{"compound": "clean tungsten (110) surface", "system": "reaction W(CO)6 → W(CO)5* + CO*, 1.13 nm² cell", "method": "r2SCAN+rVV10", "remark": "other bonds change too", "W–C separation at the saddle point for the bond that breaks [Å]": 2.61, "lower limit on the imaginary-mode wavenumber at the TS [cm⁻¹]": 59, "zero-point correction to the TS energy referenced to the separated reactants [eV]": -0.11}
{"compound": "α-cristobalite SiO2(101) with 4.9 single Si-OH groups per nm²", "system": "reaction O-WF5* + BEt3 → O-WEtF4* + BEt2F (ligand swap with a co-reactant; following O-H* + WF6 → O-WF5* + HF; the grafted W is bonded to one O of the surface), 1.63 nm² cell", "method": "r2SCAN+rVV10", "d(W–C) at the TS (bond formed) [Å]": 2.60, "d(B–F) at the TS (bond formed) [Å]": 1.57, "R(C-B) in the transition-state geometry, bond broken [Å]": 1.77, "R(W-F) in the transition-state geometry, bond broken [Å]": 2.01, "minimum possible magnitude of the imaginary frequency at the saddle point [cm⁻¹]": 34}